First-principles data

Within RPBE//rev-vdW-DF2, the reaction Ru(C2H5)Cp(CO)2* → Ru(C2H5)(CO)2* + (Cp)* on Ru(0001) precovered with 7.5 H per nm² (supercell area of 1.59 nm²) (remark: DFT didn't follow the whole path; the clean surface's value is doubtful; it binds differently on the clean surface) is found to have an ETS(covered) − ETS(clean), both relative to the gas phase of 0.31 eV.